According to r2SCAN+rVV10, the ligand transfer O* + COF2 → O-COF* + F*, which hands F to a top Al atom (originally bonded to 3 O) on bare (0001) surface of α-Al2O3 (1.37 nm² supercell) (remark: the saddle covers only a later part of the step) has a F-Al distance at the transition state (a bond that the reaction forms) of 1.99 Å, a C-O distance at the transition state (a bond that the reaction forms) of 1.37 Å, a C-F distance at the transition state (a bond that the reaction breaks) of 1.64 Å and a lower bound on the transition state's imaginary frequency of 200 cm-1.